At the rVV10 level, Tl₄SrBaSe₄ in P2/m shows a lowest optical-branch frequency at the BZ center (negative for an imaginary mode) of 33.94 1/cm.
According to MACE-MPA-0 (machine-learned potential), Hg₃CdS₂Te₂ in R3m (-2% uniaxial strain along [1-100]) has an E_strain of 1.480 meV/atom and a σ (uniaxial, tension positive) of -0.718 GPa.